{"formula": "alpha-NbPd3 (114) surface", "xc": "DFT (r2SCAN)", "work function [eV]": 4.50}
{"formula": "orthorhombic CoNi2V (110) surface", "sg": "Cmcm", "xc": "DFT (r2SCAN)", "work function [eV]": 4.78}
{"formula": "Co3Ni2BeGe3", "sg": "P63/mcm", "case": "(10-12) surface", "xc": "DFT (r2SCAN)", "work function [eV]": 4.64}
{"formula": "orthorhombic CaInN (001) surface", "sg": "Pmma", "xc": "DFT (r2SCAN)", "work function [eV]": 3.74}
{"formula": "Ce2Ta2C3", "sg": "C2/m", "case": "(101) surface", "xc": "DFT (r2SCAN)", "work function [eV]": 3.23}
{"formula": "monoclinic GeOs5Ti4 (102) surface", "sg": "P2_1/m", "xc": "DFT (r2SCAN)", "work function [eV]": 4.13}
{"formula": "Bi13Te12Se4Cl8", "sg": "R-3m", "case": "(0001) surface", "xc": "rev-vdW-DF2", "work function [eV]": 6.87}
{"formula": "monoclinic N3Sc2Zr2 (201) surface", "sg": "C2/m", "xc": "DFT (r2SCAN)", "work function [eV]": 3.23}
{"formula": "rhombohedral Ag4Al3Cd2 (0001) surface", "sg": "R3m", "xc": "DFT (r2SCAN)", "work function [eV]": 4.28}
{"formula": "hexagonal BeGe3Ni5 (10-10) surface", "sg": "P6_3/mcm", "case": "NM calculation", "xc": "DFT (r2SCAN)", "work function [eV]": 4.91}
{"formula": "tetragonal Ga3Mn (111) surface", "sg": "P4_2/mnm", "xc": "DFT (r2SCAN)", "work function [eV]": 4.18}
{"formula": "rhombohedral S6Sc2Ta (11-23) surface", "sg": "R-3", "xc": "vdW-DF-cx", "work function [eV]": 6.22}